HSE06 hybrid DFT gives a neutral S-on-Sn antisite in a sheet of ZrSnS4 (36-atom cell) a distance between the outermost atomic planes of 3.221 Å, an average outward relaxation of the first-neighbor shell around the defect of -0.030 Å and a maximum host-atom displacement of 0.296 Å. r2SCAN meta-GGA gives a film with its surfaces parallel to the (110) planes of AuCuInY (about 10 Å thick, with silver in place of the outermost gold) a density of states within about 0.2 eV of the Fermi energy of 0.578 states/eV per atom. HSE06 hybrid DFT gives a film with its surfaces parallel to the (11-20) planes of AlAuTi (about 9 Å thick, with gallium in place of the outermost aluminum) a density of states within about 0.2 eV of the Fermi energy of 0.704 states/eV per atom. GGA-PBEsol predicts that the (100) surface plane of tetragonal Ag2Al (P4/nmm) (thickness t = 8.6 Å) has a density of states within about 0.2 eV of the Fermi energy of 0.333 states/eV per atom.